Simulation summary

Within GGA-PBE, TiTaC (Cmmm) is found to have a density of 9.78 g/cm³, an energy above competing phases of 31 meV/atom, a cohesive energy of 7.70 eV/atom and a states at Fermi level of 0.42 per eV per atom.

Within r²SCAN+rVV10, LiAs$_{2}$O$_{3}$I (#150) is found to have a density of 4.23 g/cm³, an energy above competing phases of 50 meV/atom and a cohesive energy of 3.84 eV/atom.

Within r²SCAN, rock-salt TbSe (Fm-3m) is found to have a formation energy of -2.0 eV/atom.

Rh3InSnTe2 (R-3m) was studied in r²SCAN, where its computed band gap equals 0.0 eV.

ScRh$_{2}$Al (#225) was studied in r²SCAN, where its phonon-limited resistivity at 300 K along the best direction in r2SCAN equals 7.22 μΩ cm, its ratio of the highest to the lowest resistivity by direction in r2SCAN equals 1, its phonon-limited resistivity at 77 K by Ziman's formula in r2SCAN equals 0.83 μΩ cm, its rise of the phonon-limited resistivity with temperature at 300 K in r2SCAN equals 0.39 % per K, its Drude lifetime of the electrons at 300 K equals 87.4 fs and its plasma energy in r2SCAN equals 2.79 eV.

Within r²SCAN, CaNi$_{2}$Zn$_{3}$ (#191) is found to have a volume of 15 Å³/atom.

K$_{4}$Li$_{3}$Be$_{3}$(BF$_{4}$)F$_{12}$ (#161) was studied in GGA-PBEsol, where its formation energy equals -3.1 eV/atom.

Rb$_{4}$(N$_{3}$)$_{3}$I (#139) was studied in r²SCAN+rVV10, where its density equals 3.22 g/cm³, its energy above competing phases equals 25 meV/atom and its cohesive energy equals 3.85 eV/atom.